X2-Y2SiO5 (space group C2/c), +1% biaxial strain in the (001) plane
functional: SevenNet-l3i5 (machine-learned potential)
strain energy Es: 1.859 meV atom⁻¹
direction-averaged in-plane stress σip (positive for tension): 2.111 GPa

Au2ScAsSe4 (space group I-4)
functional: PET-OMat-S (machine-learned potential)
remark: without LO-TO splitting
ω_max(Γ): 248 cm-1

Ga6SeTe8 (space group P3m1), same cell size and shape as Sb6SeTe8
functional: LDA
DOS within ~0.4 eV of EF: 0.480 states/eV per atom

chalcopyrite copper aluminium ditelluride, +0.8% strain applied along the [100] axis
functional: r2SCAN
volume: 27 Å3/atom

LaCoSn6 (space group P4/mmm)
functional: LDA
DOS within ~0.2 eV of EF: 0.891 states/eV per atom

Cu2ZnGeSTe3 (space group Amm2)
functional: PET-MAD-S 1.6 (machine-learned potential)
formation energy: -0.3 eV per atom

RaMnTeO6 (space group P312), at a pressure of 6 GPa
functional: SCAN
calculated band gap: 2.1 eV

YLu5Ru4Ni2 (space group I4/mmm), at a pressure of 1.5 GPa
functional: HSE06
volume: 18 Å3/atom